DFT results

## reaction Mo(C6H6)(CO)3* → Mo(cyclo[CCHCHCHCHCH])(CO)3* + H* on Mo(110) precovered with 11.4 O per nm², 1.75 nm² cell
optB88-vdW//rev-vdW-DF2 results
remark: the same calculation in rev-vdW-DF2 missed its lab check on clean surfaces' barriers; the layer has a lower arrangement that the search missed; the layer rearranges into a higher form than its reference, and a lower one may exist; the clean surface's cell may differ in width; it binds differently on the clean surface
energy of the transition state less that on the clean surface, both relative to the gas: 3.98 eV

## the reaction Ru(tmm)(CO)3* → Ru(tmm)(CO)2* + CO* on Ru(0001) precovered with 1.9 tmm per nm², 1.59 nm² cell, tmm: trimethylenemethane
optB88-vdW//rev-vdW-DF2 results
remark: the same calculation in rev-vdW-DF2 missed its lab check on clean surfaces' barriers; the clean surface's value is doubtful
energy of the transition state less that on the clean surface, both relative to the gas: 0.04 eV